DFT results

Formula; Space group; Case; Theory; Remark; Result
4H-Ge(0001) surface; -; hydrogen-terminated film, 19.7 Å thick; PBEsol; -; "z_max − z_min of the non-H nuclei in the slab 17.15 Å; minimum pair distance r_min (H atoms omitted) 2.447 Å"
Fe3Co2Ni; Cmmm; -; PET-OMat-S (machine-learned potential); -; volume per atom 11.4 Å³ per atom
Si3Ge2Sn(11-20) surface; P3m1; hydrogen-terminated film, 6.0 Å thick; PBE; -; ionisation energy 4.71 eV
TaNb2C3(001) surface; I4/mmm; 6.7 Å thin film; SCAN; doubtful: it includes the strain energy of another functional's geometry; surface energy 1.62 J/m^2
MgAg2La; Fm-3m; -; PET-MAD-S 1.6 (machine-learned potential); -; volume per atom 23.6 Å³ per atom
MnCoAl2; P4/mmm; (110) surface, 7.9 Å film; PBEsol; -; "mean nearest-neighbour distance 2.437 Å; film thickness (nucleus to nucleus) 6.165 Å; minimum nearest-neighbour distance 2.387 Å"
WGeSi; I4mm; -; PET-OMat-S (machine-learned potential); -; volume per atom 14.5 Å³ per atom
WSSe; -; S-site Cl in a sheet, substitution level 1/12; PBE; doubtful; WF 4.02 eV